r2SCAN molecular dynamics run on a-SiO2 surface at a free OH coverage of 1.4 per nm², one impact of a neutral 5 eV Cl atom, incident along the normal, aimed at a point 0.1 Å from the highest Si atom, on a line that passes 1.28 Å from O at the top and 1.96 Å from H 0.1 Å above the top, slab at 0 K, depths below the host's highest atom, negative above it (remark: the total energy wasn't well conserved; one trajectory, not a mean; a learned potential made the glass) finished: substrate kinetic energy E_k at 442.1 fs = 1.64 eV
r2SCAN molecular dynamics run on rearranged amorphous Si3N4 with F and NH, one impact of a neutral 15 eV Ar atom, normally incident, offset 0.1 Å from the centre of the widest interatomic gap at the top, straight-line path 0.24 Å from the H 1.7 Å below the top and 0.37 Å from the N 2.5 Å below the top, T_s = 0 K, depth positive into the host from its highest atom, negative above (remark: the total energy wasn't well conserved; one trajectory, not a mean; a learned potential made the glass) finished: substrate kinetic energy E_k at 57.1 fs = 4.36 eV, substrate kinetic energy E_k at 79.5 fs = 3.90 eV, substrate kinetic energy E_k at 117.5 fs = 5.08 eV, substrate kinetic energy E_k at 172.4 fs = 4.50 eV, substrate kinetic energy E_k at 195 fs = 4.44 eV, substrate kinetic energy E_k at 237.7 fs = 4.15 eV
r2SCAN molecular dynamics run on Si(111):H (one H per top Si atom) after exchange of 5.2 H per nm² for Br, one impact of a neutral 25 eV Ar atom, along the normal, straight-in line passing 0.73 Å from Br (z = +2.2 Å) and 0.72 Å from Si (z = 0), z from the top, slab at 0 K, depth convention positive below the host's highest atom (remark: one trajectory, not a mean) finished: substrate kinetic energy E_k at 139.9 fs = 3.95 eV, substrate kinetic energy E_k at 474.3 fs = 3.87 eV